DFT results

PET-MAD predicts that CoScSi(101) surface (space group Pnma) has an E_ads(N2, molecular) (MLIP energies and geometries) of -0.96 eV.

PET-MAD predicts that the (001) surface of LiBa2Sn (space group Pnma) has an E_ads(N2, molecular) (MLIP energies and geometries) of -1.33 eV.